DFT-PBEsol gives Ga4In4Mg in No. 139 an E_form of 0.0 eV atom⁻¹.
r2SCAN+rVV10 predicts that Ge4BiSb3S4Te6 in No. 8 (remark: doubtful: it includes the strain energy of another functional's geometry) has an E_form of -0.1 eV atom⁻¹.
DFT (LDA) gives CsAgTeS3 in P21/c (remark: doubtful: it includes the strain energy of another functional's geometry) an E_form of -0.5 eV atom⁻¹.
MACE-MPA-0 (machine-learned potential) gives Rh2Al5 in P63/mmc an E_form of -0.7 eV atom⁻¹.
OFR2 predicts that Ca2IrZn6 in P-3m1 (remark: doubtful: it includes the strain energy of another functional's geometry) has an E_form of -0.3 eV atom⁻¹.
DFT (r2SCAN) gives HgMg3Te4 in No. 215 an E_form of -0.8 eV atom⁻¹.
BEEF-vdW predicts that Al4PtRu in No. 166 (remark: doubtful: it includes the strain energy of another functional's geometry) has an E_form of -0.6 eV atom⁻¹.
DFT (LDA) predicts that BiNa3O4 in No. 13 (remark: doubtful: it includes the strain energy of another functional's geometry) has an E_form of -1.6 eV atom⁻¹. Experimentally, it has a formation enthalpy of -288 kcal/mol, or -1.56 eV/atom (298 K).
mBEEF gives WBa2O5 in No. 62 (remark: doubtful: it includes the strain energy of another functional's geometry) an E_form of -2.9 eV atom⁻¹.
PET-OMat-S (machine-learned potential) gives Al2CuAsSe2 in No. 119 an E_form of -0.6 eV atom⁻¹.
DFT (r2SCAN) gives RhPt3 in Pm-3m an E_form of 0.0 eV atom⁻¹.
MS2 gives TiTeSe4O12 in No. 2 (remark: doubtful: it includes the strain energy of another functional's geometry) an E_form of -1.2 eV atom⁻¹.
DFT-PBEsol predicts that Cs3BAs2 in C2/c has an E_form of -0.3 eV atom⁻¹.
DFT (LDA) gives AlPdBaSi2 in No. 119 (remark: doubtful: it includes the strain energy of another functional's geometry) an E_form of -0.6 eV atom⁻¹.
BEEF-vdW gives Nb3AsP2 in No. 43 (remark: doubtful: it includes the strain energy of another functional's geometry) an E_form of -0.9 eV atom⁻¹.
r2SCAN+rVV10 gives NiPt2Mg in No. 139 (remark: doubtful: it includes the strain energy of another functional's geometry) an E_form of -0.5 eV atom⁻¹.
r2SCAN+SOC gives Cu2Pt in No. 164 (remark: doubtful: it includes the strain energy of another functional's geometry) an E_form of -0.1 eV atom⁻¹.
DFT (LDA) predicts that CuRb2Cs3Sb2 in No. 166 (remark: doubtful: it includes the strain energy of another functional's geometry) has an E_form of -0.4 eV atom⁻¹.
r2SCAN+rVV10 predicts that 1T-Ta2CS2 has an E_form of -1.1 eV atom⁻¹.
DFT-PBEsol gives IrAsTe in No. 29 an E_form of -0.4 eV atom⁻¹.
DFT (r2SCAN) predicts that PtPd2B2 in No. 5 has an E_form of -0.2 eV atom⁻¹.
hybrid DFT (HSE06) predicts that V5Mo in C2/m (remark: doubtful: it includes the strain energy of another functional's geometry) has an E_form of -0.1 eV atom⁻¹.
DFT-PBEsol gives Pb5Sn3Cu4 in No. 215 an E_form of 0.1 eV atom⁻¹.
rev-vdW-DF2 gives Ga3In2As2Sb3 in No. 44 (remark: doubtful: it includes the strain energy of another functional's geometry) an E_form of -0.1 eV atom⁻¹.
vdW-DF3-opt1 predicts that Zn2LiCu2Au4 in No. 12 has an E_form of -0.2 eV atom⁻¹.
hybrid DFT (HSE06) gives Zn4PdAg3Ba2 in No. 21 an E_form of -0.3 eV atom⁻¹.
r2SCAN+D3(BJ) gives AlGaBaSe4 in No. 125 (remark: doubtful: it includes the strain energy of another functional's geometry) an E_form of -1.4 eV atom⁻¹.
MACE-MPA-0 (machine-learned potential) gives Ga2In6Ba in No. 123 (remark: doubtful: it relaxed to a cell whose proportions differ from the given one's by over 8%) an E_form of -0.2 eV atom⁻¹.
PBEsol+D3 gives Cd2Li2RbCsTe4 in No. 21 an E_form of -0.9 eV atom⁻¹.
rMS-RPBEl predicts that Ag3Sc2Mg2 in No. 166 (remark: doubtful: it includes the strain energy of another functional's geometry) has an E_form of -0.2 eV atom⁻¹.
SevenNet-l3i5 (machine-learned potential) gives Zr2PtPd in Pmn21 an E_form of -0.9 eV atom⁻¹.
vdW-DF2 predicts that WNb4Ge3 in No. 140 (remark: doubtful: it includes the strain energy of another functional's geometry) has an E_form of -0.1 eV atom⁻¹.